crystal	space group	case	functional	net spin on the atom (in its Voronoi cell) [electrons]
monoclinic hafnium oxide	#14	Ta_Hf–N_O, charge -1, spin 1/2, on the O site with 4 Hf at a mean 2.20 Å, about C1 symmetry, nucleus: O with 2 Hf at 2.03 to 2.12 Å and 1 Ta at 2.09 Å, 2.09 Å from the atom with the most spin	r²SCAN on HSE06 geometries	0.027